{"formula": "B₂Al₄AsSb₅", "sg": "P3m1", "xc": "M06-HF", "calculated lowest direct band-gap energy E_dir [eV]": 4.757}
{"formula": "InGa4As5", "sg": "I-4", "xc": "r2SCAN meta-GGA", "E_form [eV per atom]": -0.44}
{"formula": "ordered NaCaAs₀.₇₅P₀.₂₅", "sg": "P4̄3m", "xc": "r2SCAN meta-GGA", "remark": "doubtful", "hole effective mass (harmonic mean over directions) [mₑ]": 2.870}
{"formula": "LaSc₂AlN₄", "sg": "R3m", "xc": "DFT (PBEsol)", "remark": "without LO-TO splitting", "highest Γ-point phonon frequency [cm⁻¹]": 617}
{"formula": "SnSi₂", "sg": "Imma", "case": "1 GPa", "xc": "r2SCAN meta-GGA", "electronic density of states near the Fermi level (within about 0.2 eV) [states/eV per atom]": 0.083}
{"formula": "MoZnInF₆", "sg": "P312", "xc": "mBEEF", "effective mass of electrons [mₑ]": 1.00}
{"formula": "LaHBrI", "sg": "R3m", "case": "on the lattice of LaFBrI", "xc": "HSE06+D3", "lowest Γ-point phonon frequency excluding acoustic modes (imaginary reported as negative) [cm⁻¹]": 78.17}
{"formula": "rubidium hexachlorotitanate(IV)", "sg": "P3̄m1", "case": "same cell size and shape as Cs₂TiCl₆", "xc": "DFT (PBEsol)", "static dielectric constant ε_0": 11.3}
{"formula": "vanadium(IV) selenide", "sg": "R3̄m", "xc": "r2SCAN+D3(BJ)", "remark": "without LO-TO splitting", "highest Γ-point phonon frequency [cm⁻¹]": 321}
{"formula": "HgSnSTe", "sg": "C2/m", "xc": "r2SCAN meta-GGA", "⟨d_NN⟩ (Hg site, 6-fold coordination) [Å]": 3.030}
{"formula": "K₂TeCl₄", "sg": "I4/mmm", "xc": "LAK", "E_form [eV per atom]": -1.58}
{"formula": "monoclinic H₂CdO₂", "xc": "DFT (PBEsol)", "E_form [eV per atom]": -1.10, "experiment": "H2CdO2 (P-3m1): formation enthalpy = -1.162 eV/atom (298.15 K, precipitated)"}
{"formula": "Ti₃Zn₂Ga", "sg": "P4/mmm", "case": "-0.75% equibiaxial strain in (001)", "xc": "PET-OMat-S (machine-learned potential)", "lowest Γ-point phonon frequency excluding acoustic modes (imaginary reported as negative) [cm⁻¹]": 101.3}
{"formula": "CoNi₈", "sg": "I4/mmm", "xc": "HSE06 hybrid DFT", "net magnetization [μ_B/atom]": 0.94}
{"formula": "K2ThI2Br4", "sg": "C2/m", "xc": "rev-vdW-DF2", "remark": "doubtful", "hole effective mass (harmonic mean over directions) [mₑ]": 0.875}
{"formula": "BaPdCuGa", "sg": "R3m", "case": "-1.5% equibiaxial strain in (0001)", "xc": "DFT (PBEsol)", "lowest Γ-point phonon frequency excluding acoustic modes (imaginary reported as negative) [cm⁻¹]": 50.88}